Calculated properties

freestanding Hf0.5Zr0.5O2 membrane with (011) faces and 8 cation layers, derived from the monoclinic P21/c polymorph, cations ordered in alternating Hf and Zr planes, 2 H2O per surface, in-plane cell area 38 Å² / r2SCAN+rVV10 (remark: not checked against measurements; sensitive to the arrangement of H) / mean bond length of oxygen with 3 cation neighbours on the face of higher vacuum level E_vac 2.09 Å / mean Bader charge on O atoms coordinated to 3 cations on the higher-vacuum-level face -1.31 e / ⟨d(OH–cation)⟩ for OH bound to 1 cation (higher-vacuum-level surface) 1.99 Å / atoms-in-molecules (AIM) charge averaged over OH species bonded to 1 cation on the face with the higher-lying vacuum level -0.67 e / average bond length d of OH with 2 cation neighbors on the higher-vacuum-level side 2.14 Å / mean Bader charge on OH coordinated to 2 cations on the higher-vacuum-level side -0.67 e
single Mo adatom on the W_0.75Cr_0.25 top layer of W(110) / PBEsol (remark: the same calculation in r2SCAN+rVV10 missed its lab check on metal adatoms; the added element's arrangement is assumed) / adatom adsorption energy, E_ads = E(slab+atom) − E(slab) − E(atom) -6.654 eV
rhombohedral perovskite lanthanum aluminate, oxygen divacancy (V(O)–V(O)), ground-state configuration in each charge state / r2SCAN (remark: a doubtful electronic state; its two charges lie on unlike sites or axes; not checked against measurements) / (+2/+1) CTL above the VBM 2.94 eV
the gas-phase ligand exchange Co(CH2CHCH2)(CO)3 + Al(CH3)2Cl → CoCl(CO)3 + Al(CH2CHCH2)(CH3)2 / ωB97X-D3(BJ) / Co–Cl internuclear separation for the new bond in the first-listed product 2.15 Å / Mayer bond index for the Co-Cl bond formed in the first product 0.94 / q_Co (Hirshfeld, product 1) 0.06 e / Al-C bond length in the second product (bond formed by the reaction) 2.00 Å / Mayer bond order of the second product's new aluminum–carbon bond 1.48 / Hirshfeld charge at the Al center of the second product 0.49 e
GeO2/Ge(001) interface with a nearby oxygen vacancy, 2-coordinated site (all Ge) in amorphous GeO2, 2.5 Å away from interface 2 / r2SCAN (remark: one site in one model; one charge is only metastable; not converged with the cell's size; the same calculation in HSE06 missed its lab check) / energy of the +2/+1 charge transition level above the valence-band maximum of germanium -1.13 eV / energy of the +1/0 charge transition level above the valence-band maximum of germanium -0.91 eV
wurtzite AlN (P63mc), Si on N's site, charge +1, spin 1, about Cs symmetry, nucleus: N with 4 Al at 1.86 to 1.90 Å, 3.04 Å from the atom with the most spin, mean of 2 alike / r2SCAN on HSE06 geometries (remark: in a test radical the isotropic part was over 25% off the all-electron value) / isotropic hyperfine parameter A_iso of ¹⁴N 9.34 MHz / dipolar hyperfine coupling T of ¹⁴N (A∥ = A_iso + 2T) 2.37 MHz
silicon-I, N substitutional, neutral charge state, spin S = 1/2, off-site relaxation of nitrogen / r2SCAN / minimum principal value of the onsite force-constant tensor Φii of the nitrogen atom 5.2 eV/Å² / on-site force constant of N along the intermediate principal axis 18.4 eV/Å² / N self-force constant along the stiffest principal axis 18.4 eV/Å²
O vacancy with added H near the interface of amorphous HfO2 on monolayer WSe2, distance from interface 1 into the amorphous HfO2: 2.0 Å / HSE06+D3(BJ) (remark: one site in one model; the defect moves or rebonds away from this site; includes a wider rearrangement of the stack; a lower structure may be missing; the passivant doesn't stay bonded at the defect; a nearby site is lower; a lower state of another sort isn't counted; an unsure charge correction; not checked against measurements) / passivation reaction energy (negative if exothermic) exchanging atoms with H2 molecules (Fermi level at mid-gap of monolayer WSe2) -0.34 eV
freestanding HfO2 membrane with (101) faces and 4 cation layers, derived from the polar oIII polymorph (Pca2_1), polar axis [001], no adsorbates / one-shot HSE06 on r2SCAN+rVV10 orbitals and geometries (remark: this method missed its lab check; the k-mesh can miss a band edge) / bulk-referenced IP on the positive side of the polarization 6.69 eV / bulk-based ionization potential (IP) of the negative polar face 7.82 eV
Ir_6 on clean RuO2(110), lowest total energy among the structures sampled, no cluster-surface reaction / PBEsol (remark: the same calculation in r2SCAN+rVV10 missed its lab check; the slab's magnetism may be an artefact) / excess energy per atom relative to the bulk metal 1.82 eV / Eb = (E_slab + n E_atom − E_cluster/slab)/n 6.56 eV / fragmentation energy into adsorbed clusters of 3 and 3 atoms 4.09 eV
orthorhombic antipolar Hf0.5Zr0.5O2 (space group No. 61, Pbca) containing germanium on 6.25% of its cation sites, in-plane cell vectors of the polar phase's (001) plane scaled by +1% biaxial strain, own orientation of lowest energy, one special quasi-random Hf15Zr15Ge2O64 cell / r2SCAN (remark: not checked against measurements) / short lattice constant of the pseudocubic cell 4.962 Å / intermediate edge length of the pseudocubic cell 5.079 Å / largest of the three pseudocubic cell lengths 5.355 Å
aqueous-phase Si–C scission by F⁻ in the Si(OH)F2-CH2SiH3 cluster model of SiC or SiCO, 3 added explicit waters, c(etchant) = 1 mol/L, along the associative path / B3LYP-D4/C-PCM (remark: this method missed its lab check) / free energy rise between the two structures that determine the ωB97M-V barrier (25 °C) 166.4 kJ mol⁻¹